DFT results

[G0W0 from r2SCAN] ZnAl2GeN4 [I-42m, #121], start: r²SCAN: min. Eg^dir (G0W0, r2SCAN start) = 4.67 eV, lowest direct bandgap relative to the fundamental bandgap (one-shot GW from r2SCAN) = 0.02 eV